O-vacancy defect near the SiO2–4H-SiC(11-20) interface, 0.6 Å deep in the a-SiO2 layer measured from interface 1, bonded to 2 Si
functional: HISS
remark: one site in one model; shallow levels aren't counted
stable charge state at the VBM of 4H-SiC: 2 e
thermodynamically stable charge state with the Fermi level at the 4H-SiC CBM: 0.00 e